First-principles data

1. tetragonal (P42/nmc) ZrO2 with Ti on 12.5% of the cation sites, clamped to the polar phase's (111) plane at +2% biaxial strain, in its own lowest orientation, one quasi-random Zr28Ti4O64 cell: DFT-PBEsol (remark: not checked against measurements; the tetragonal cell is distorted, and is tetragonal only on average) mean high-frequency relative permittivity 5.64
2. tetragonal P42/nmc HfO2 with Nd substituting 12.5% of the cation sites and charge-compensating vacancies on 3.12% of the O sites, fully relaxed, single Hf28Nd4O62 SQS: DFT (LDA) (remark: not checked against measurements; the cell is held, and may deform if free) mean high-frequency relative permittivity 5.12
3. tetragonal P42/nmc ZrO2 with Er substituting 6.25% of the cation sites and charge-compensating vacancies on 1.56% of the O sites, in-plane lattice fixed to the polar phase's (111) plane at 0% biaxial strain, most stable orientation of this phase, one Zr30Er2O63 special quasirandom structure: DFT-r2SCAN (remark: not checked against measurements) mean high-frequency relative permittivity 5.00
4. tetragonal (P42/nmc) ZrO2 with Ti on 6.25% of the cation sites, clamped to the polar phase's (001) plane at -1% biaxial strain, in its own lowest orientation, one quasi-random Zr30Ti2O64 cell: DFT-PBEsol (remark: not checked against measurements) mean high-frequency relative permittivity 5.65
5. dual cation-doped m-Hf0.5Zr0.5O2 (P21/c) with Gd on 12.5% and Ce on 6.25% of cation sites and charge-compensating vacancies on 3.12% of O sites, fully relaxed, single Hf13Zr13Gd4Ce2O62 SQS: r2SCAN+rVV10 (remark: not checked against measurements) mean high-frequency relative permittivity 4.73
6. P21/c HfO2 doped with 75% Zr on cation sites, the dopants filling adjacent cation planes in turn perpendicular to the b axis of the polar phase, Zr24Hf8O64 periodic cell, no epitaxial constraint, relaxed lattice: DFT-PBEsol (remark: not checked against measurements) mean high-frequency relative permittivity 5.22
7. polar orthorhombic (Pca21) HfO2 with Gd on 6.25% of the cation sites, Ti on 3.12% of the cation sites and compensating vacancies on 1.56% of the O sites, stress-free, one quasi-random Hf29Gd2TiO63 cell: DFT-PBEsol (remark: not checked against measurements) mean high-frequency relative permittivity 5.14
8. Hf0.5Zr0.5O2 (polar orthorhombic Pca2₁) doped with Ni on 9.38% of the cation sublattice and charge-balanced by vacancies on 4.69% of O sites, fully relaxed, single Zr15Hf14Ni3O61 SQS: DFT-HSE06 (remark: not checked against measurements) mean high-frequency relative permittivity 4.47
9. polar orthorhombic (Pca21) ZrO2 with Cr on 18.8% of the cation sites and compensating vacancies on 4.69% of the O sites, stress-free, one quasi-random Zr26Cr6O61 cell: DFT-r2SCAN (remark: not checked against measurements; the polar phase is strongly distorted) mean high-frequency relative permittivity 5.10
10. Si-doped monoclinic ZrO2 (P21/c) with 6.25% of cation sites substituted, fully relaxed, single Zr30Si2O64 SQS: DFT-HSE06 (remark: not checked against measurements) mean high-frequency relative permittivity 4.41
11. Pca21-phase HfO2 with Si on 6.25% of cation sites, the Si dopants taking adjacent cation planes normal to the polar phase's c axis in succession, Hf30Si2O64 periodic cell, no epitaxial constraint, relaxed lattice: DFT-PBEsol (remark: not checked against measurements) mean high-frequency relative permittivity 5.01
12. polar orthorhombic (Pca21) HfO2 with Gd on 12.5% of the cation sites and Ta on 12.5% of the cation sites, stress-free, one quasi-random Hf24Gd4Ta4O64 cell: DFT-r2SCAN (remark: not checked against measurements) mean high-frequency relative permittivity 4.78
13. tetragonal (P42/nmc) ZrO2 with Ce on 6.25% of the cation sites, stress-free, one quasi-random Zr30Ce2O64 cell: DFT-r2SCAN (remark: not checked against measurements) mean high-frequency relative permittivity 5.21
14. dual cation-doped m-ZrO2 (P21/c) with La on 6.25% and Ga on 6.25% of cation sites and charge-compensating vacancies on 3.12% of O sites, fully relaxed, single Zr28La2Ga2O62 SQS: DFT-HSE06 (remark: not checked against measurements) mean high-frequency relative permittivity 4.41
15. tetragonal (P42/nmc) ZrO2 with N on 3.12% of the anion sites and F on 3.12% of the anion sites, Zr32O60N2F2 periodic cell, no epitaxial constraint, relaxed lattice: DFT-PBEsol (remark: not checked against measurements) mean high-frequency relative permittivity 5.61
16. lanthanum- and silicon-doped Pca2_1 Hf0.5Zr0.5O2 with the two dopants on 12.5% and 6.25% of the cation sites respectively and 3.12% of the O sites vacant for charge compensation, fully relaxed, single Hf13Zr13La4Si2O62 SQS: r2SCAN+rVV10 (remark: not checked against measurements) mean high-frequency relative permittivity 4.64